[r2SCAN meta-GGA] substitutional Cl at the Rh site of the Σ5 (310)[001] symmetric tilt grain boundary in CsCl-type RhAl, replacing the least crowded rhodium atom, one solute atom for every 0.84 nm² (remark: not checked against measurements; the solute relaxes over 1 Å off that site): segregation energy from a substitutional site in bulk RhAl (negative if bound) = -1.96 eV